| Crystal | Symmetry | Case | Functional | Bond distance r_Zr–O (bond with the largest elongation, ε_tensile = 0%) [angstrom] | Bond distance r_Zr–O (bond with the largest elongation, ε_tensile = 1%) [angstrom] | Bond distance r_Zr–O (bond with the largest elongation, ε_tensile = 2.5%) [angstrom] |
|---|---|---|---|---|---|---|
| ZrO2 | P42/nmc | tetragonal structure, in tension along [001], other stresses relaxed | r²SCAN | 2.399 | 2.418 | 2.447 |